Calculated properties

| compound | space group | functional | result |
|---|---|---|---|
| Ge5S2Te3 | Cm | DFT-LDA | me* 0.18 mₑ |
| RbKAuBi | P21/m | rev-vdW-DF2 | formation energy -0.43 eV/atom |